| Formula | Space group | Case | Method | Remark | Result |
|---|---|---|---|---|---|
| half-Heusler PtYSb | - | - | revTPSS | - | formation energy -1.2 eV per atom |
| Ca2AuSb | P4/mmm | - | r2SCAN+rVV10 | - | field gradient Vzz (Au) -12.4 ×10²¹ V/m²; field gradient's asymmetry (Au) 0.00 |
| trigonal RhMnAgCl$_{6}$ | No. 163 | - | r2SCAN + spin-orbit coupling | - | orbital moments (spins along c, Mn) 0.005 μB; orbital moments (spins along [1 −1 0], Mn) 0.004 μB |
| juangodoyite Na2Cu(CO3)2 | P21/c | at 300 K | DFT (r2SCAN) | - | four phonon percent of heat carrying phonons scattering 11; tunnelling percent of conductivity 20 |
| tetragonal AuPd$_{6}$Ge | No. 123 | 197Au Mössbauer spectroscopy | DFT (r2SCAN) | - | quadrupole splitting (Au) 0.49 mm/s; field gradient Vzz (Au) 4.60 ×10²¹ V/m²; field gradient's asymmetry (Au) 0.00 |
| SrMg4Pt | Pmma | - | DFT (r2SCAN) | - | field gradient Vzz (Pt) -8.18 ×10²¹ V/m²; field gradient's asymmetry (Pt) 0.35 |
| YSc2In3Se6 | C2/m | Zr on Sc's site | hybrid DFT (HSE06) | - | transition level above valence band (+1/0) 0.40 eV; transition level below conduction band (+1/0) 0.33 eV |
| LuPt | Pnma | - | DFT (r2SCAN) | - | field gradient Vzz (Pt) 16.3 ×10²¹ V/m²; field gradient's asymmetry (Pt) 0.90 |
| monoclinic Ga$_{2}$IrMg$_{8}$ | No. 12 | 193Ir Mössbauer spectroscopy | DFT (r2SCAN) | - | quadrupole splitting (Ir) -1.72 mm/s; field gradient Vzz (Ir) -11.1 ×10²¹ V/m²; field gradient's asymmetry (Ir) 0.17 |
| Ge$_{4}$As$_{2}$Te$_{7}$(0001) contacted by trinickel boride (010) | - | - | r2SCAN+rVV10 with HSE06 band edges | this method failed a lab check: a barrier's change between two metals on one substrate | electron barrier 0.22 eV |
| rhombohedral AlLaO$_{3}$ | No. 167 | strontium substitutional on lanthanum next to a fluorine substitutional on oxygen | hybrid DFT (HSE06) | shallow levels aren't counted | highest stable charge 1 e; lowest stable charge 0 e |
| Rb2K2RhO4 | C2/m | - | r2SCAN + spin-orbit coupling | - | orbital moments (spins along [1 −0.01 −0.80], Rh) -0.001 μB; orbital moments (spins along [1 −0.01 −0.80], O) 0.010 μB; orbital moments (spins along [−0.41 1 −0.83], Rh) 0.088 μB; orbital moments (spins along [−0.41 1 −0.83], O) 0.001 μB |
| BaIrBi2 | Cmcm | 193Ir Mössbauer spectrum | r2SCAN+rVV10 | - | quadrupole splitting (Ir) -0.50 mm/s; field gradient Vzz (Ir) -2.89 ×10²¹ V/m²; field gradient's asymmetry (Ir) 0.83 |
| orthorhombic LiSiON | No. 29 | - | DFT (r2SCAN) | - | hole polaron mass 7.6 m_e |
| luzonite-type In$_{0.75}$Ga$_{0.25}$As | No. 215 | native indium interstitial | r2SCAN+rVV10 with HSE06 band edges | further charges may be stable | unpaired electrons (charge +3) 0.00; unpaired electrons (charge +2) 1; unpaired electrons (charge +1) 0.00 |
| hexagonal Zn$_{3}$PtIr$_{2}$La$_{3}$ | No. 189 | - | DFT (r2SCAN) | - | quadrupole coupling size (Ir) 393 MHz; highest NQR line (Ir) 196 MHz |
| Ba2Ir2Ga | C2/c | 193Ir Mössbauer spectrum | DFT (r2SCAN) | - | quadrupole splitting (Ir) -3.76 mm/s; field gradient Vzz (Ir) -23.3 ×10²¹ V/m²; field gradient's asymmetry (Ir) 0.54 |
| YMoFe | R-3m | - | r2SCAN + spin-orbit coupling | - | magnetic anisotropy constant 0.40 MJ/m³; magnetic anisotropy energy 0.14 meV per magnetic atom; magnetic anisotropy field 4.1 T; magnetic hardness parameter 2.86; bound on the energy product 12 kJ/m³ |
| cubic Co$_{6}$Y$_{12}$Te | No. 204 | - | DFT (r2SCAN) | - | mean spins by Hirshfeld partitioning (Co) 0.85 μB |
| tetragonal PdCo$_{8}$ | No. 139 | - | r2SCAN + spin-orbit coupling | - | orbital moments (spins along c, Pd) 0.027 μB; orbital moments (spins along a, Pd) 0.028 μB |
| orthorhombic CrAgRb$_{2}$S$_{4}$ | No. 70 | - | r2SCAN+rVV10 shifted to the HSE06 gap | - | onset of direct absorption at 10 per μm 2.35 eV |
| CaB2O4 | Pbcn | holes | HSE06 + spin-orbit coupling | - | Seebeck coefficient at 600 K (doping 1e+18 per cm³) 769 μV/K; Seebeck coefficient at 600 K (doping 1e+19 per cm³) 570 μV/K; Seebeck coefficient at 600 K (doping 1e+20 per cm³) 374 μV/K; Seebeck coefficient at 600 K (doping 1e+21 per cm³) 189 μV/K |
| CuRhO$_{2}$(10-14) contacted by monoclinic molybdenum ditelluride (001) | - | - | r2SCAN+rVV10 with HSE06 band edges | this method failed a lab check: a barrier's change between two metals on one substrate | electron barrier 1.16 eV; hole barrier 1.11 eV |
| orthorhombic PtCoMoV | No. 47 | - | r2SCAN + spin-orbit coupling | - | magnetic anisotropy constant 0.17 MJ/m³; magnetic anisotropy energy 0.059 meV per magnetic atom |
| tetragonal Ga$_{3}$IrNi$_{4}$Y$_{2}$ | No. 115 | - | DFT (r2SCAN) | - | field gradient Vzz (Ir) -10.6 ×10²¹ V/m²; field gradient's asymmetry (Ir) 0.00; quadrupole coupling size (Ir) 209 MHz; highest NQR line (Ir) 105 MHz |
| PtSeS on BiOBr | - | - | HSE06 with a spin-orbit shift | - | computed lower sheet's gap 3.008 eV; computed upper sheet's gap 2.111 eV |
| tetragonal CuCaN | No. 131 | - | DFT (r2SCAN) | - | electron polaron mass 0.25 m_e |
| amorphous S$_{9}$Sb$_{14}$Se$_{64}$Te$_{13}$ | - | - | DFT (r2SCAN) | - | static dielectric constant 13.685 |
| monoclinic RhAuSr$_{2}$O$_{6}$ | No. 12 | - | DFT (r2SCAN) | - | field gradient Vzz (Au) 28.7 ×10²¹ V/m²; field gradient's asymmetry (Au) 0.23 |
| monoclinic AuCsPSeS$_{2}$ | No. 12 | 197Au Mössbauer spectroscopy | r2SCAN+rVV10 | - | quadrupole splitting (Au) -5.68 mm/s; field gradient Vzz (Au) -53.4 ×10²¹ V/m²; field gradient's asymmetry (Au) 0.12 |
| SrLa4ON4 | I4/m | - | HSE06 + spin-orbit coupling | - | undoped conductivity over relaxation time (a, 600 K) 2.9e-05 ×10¹⁸ per Ω m s; undoped conductivity over relaxation time (a, 900 K) 0.0040 ×10¹⁸ per Ω m s; undoped conductivity over relaxation time (c, 600 K) 7e-05 ×10¹⁸ per Ω m s; undoped conductivity over relaxation time (c, 900 K) 0.0087 ×10¹⁸ per Ω m s |
| tetragonal TiPbO$_{3}$ | - | native titanium interstitial | DD-RSH-CAM | - | zero phonon line (electron capture at charge +4) 2.23 eV; relaxation energy (electron capture at charge +4) 1.34 eV; mean phonon energy (electron capture at charge +4) 49 meV; classical barrier to nonradiative capture (electron capture at charge +4) 0.15 eV; emission peak if radiative (electron capture at charge +4) 0.89 eV |